Simulation summary

1. monoclinic HfO2, Hf-site W (W_Hf), charge -1, spin 3/2, about C1 symmetry, nucleus: Hf with 7 O at 2.05 to 2.26 Å, 3.37 Å from the atom with the most spin: PBEsol on HSE06 geometries (remark: hardly checked against measurements for such a metal; the isotropic part lacks core polarization) isotropic ¹⁷⁷Hf hyperfine coupling a 6.97 MHz, axial ¹⁷⁷Hf hyperfine coupling b (A∥ = a + 2b) -0.15 MHz